Simulation summary

neutral Co atom interacting with a neutral La atom in vacuum, lowest electronic state found, the interaction energy over the bare nuclei's repulsion by scalar-relativistic r2SCAN (remark: not checked against measurements; r2SCAN's free Co atom has a configuration that isn't the lowest in CCSD(T); r2SCAN's free La atom has a configuration that isn't the lowest in CCSD(T)) → interatomic screening function at 1 Å separation 0.00598, interatomic screening function at 1.1 Å separation 0.00382, interatomic screening function at 1.2 Å separation 0.00240, interatomic screening function at 1.3 Å separation 0.00144, interatomic screening function at 1.4 Å separation 0.000790, interatomic screening function at 1.5 Å separation 0.000343